| Crystal | Space group | Case | Theory | Remark | Result |
|---|---|---|---|---|---|
| Ga2NP | Pmc21 | - | PBE | - | heat of formation -0.28 eV atom⁻¹ |
| monoclinic Sc₂O₃ | - | under uniaxial strain of +4.5% in the [001] direction, other dimensions fixed | MACE-MPA-0 (machine-learned potential) | - | strain energy 20.82 meV atom⁻¹; applied uniaxial stress (σ > 0 for tension) 11.84 GPa |
| orthorhombic Al1 As3 Ga2 | Imm2 | (001)-plane biaxial strain: +2% | PET-OMAD-S+D3(BJ) (machine-learned potential) | without LO-TO splitting | highest Γ-point phonon frequency 350 cm-1 |
| trigonal Pb4 S2 Se1 Te1 | P3m1 | - | PET-OMat-S (machine-learned potential) | - | G_Hill 6.65 GPa; Hill-averaged Young's modulus 18.58 GPa; elastic stiffness c11 44.30 GPa; elastic stiffness c12 37.23 GPa; elastic stiffness c13 18.61 GPa; elastic stiffness c33 40.01 GPa |
| rhombohedral Al1 La3 O6 | R3̄ | - | SCAN | - | conduction-band effective mass 1.70 m_0 |
| cubic Ba1 Gd1 | Pm3̄m | - | LDA | - | volume per atom 38.5 Å3/atom |
| trigonal S3 Se4 Te1 W4 | P3m1 | pressurized to 2 GPa | LDA (VWN) | - | calculated E_gap 0.50 eV |
| cubic Ag1 Cd1 Mg1 Sn1 | F4̄3m | - | PBEsol | - | volume per atom 21.0 Å3/atom |